Computed values

1. amorphous indium gallium zinc oxide with an atomic ratio of In:Ga:Zn = 3:1:2, O atom (bonded to 4 In at 2.14 to 2.31 Å), defect-free, quenched sample 1: LAK on r2SCAN geometries (remark: such values missed their lab check; a learned potential made the glass; the sign means little, as η is near 1) quadrupole coupling C_Q of ¹⁷O -2.24 MHz
2. low-density non-crystalline InGaZnO₄ (mass density 5.53 g/cm³), O atom (bonded to 1 In and 3 Zn; 3.70 Å from the defect) at interstitial H (charge +1; as a hydroxyl; nearest metals Ga at 2.3 Å, Zn at 2.6 Å, Zn at 2.9 Å, Zn at 3.6 Å and Zn at 3.6 Å): LAK on r2SCAN geometries (remark: such values missed their lab check; a learned potential made the glass; includes a lasting rearrangement of the glass) quadrupole coupling C_Q of ¹⁷O 1.63 MHz
3. amorphous indium gallium zinc oxide with an atomic ratio of In:Ga:Zn = 1:2:1, O atom (bonded to 2 In and 1 Ga; 2.85 Å from the defect) at an O vacancy holding one H (charge -1; as H on metal; the missing O was bonded to 3 In and 1 Ga; nearest metals Ga at 2.3 Å, In at 2.3 Å, In at 2.4 Å, In at 2.5 Å and Zn at 3.1 Å): LAK on r2SCAN geometries (remark: such values missed their lab check; a learned potential made the glass; it may ionize in a larger cell; metals trap two of the electrons, and in HSE06 such forms are almost never as stable as charge +1; includes a lasting rearrangement of the glass) quadrupole coupling C_Q of ¹⁷O -4.61 MHz
4. amorphous In-Ga-Zn oxide (In:Ga:Zn = 1:1:2), O atom (of a hydroxyl; neighbours Zn at 1.97 Å (which has 4 O), Zn at 2.05 Å (4 O), In at 2.31 Å (5 O); H at 0.986 Å; 0.99 Å from the defect) at interstitial H (charge -1; as a hydroxyl; nearest metals Zn at 2.4 Å, Zn at 2.4 Å, Zn at 2.5 Å, Ga at 2.8 Å and In at 3.0 Å): LAK on r2SCAN geometries (remark: such values missed their lab check; a learned potential made the glass; it may ionize in a larger cell; metals trap two of the electrons, and in HSE06 such forms are almost never as stable as charge +1) quadrupole coupling C_Q of ¹⁷O -5.73 MHz, field-gradient asymmetry η 0.40